Simulation summary

When SbSeCl in P6<sub>3</sub>mc is calculated with QSGW, the calculated minimum vertical band gap is 2.042 eV. When TaNbZn<sub>4</sub>Tl<sub>2</sub> in P4/mmm (+1% biaxial strain in the (110) plane) is calculated with r²SCAN, the mean density of states in a window of roughly ±0.4 eV centred on E<sub>F</sub> is 0.267 states/eV per atom, the strain energy is 2.230 meV/atom and the average in-plane stress (tensile positive) is 2.261 GPa.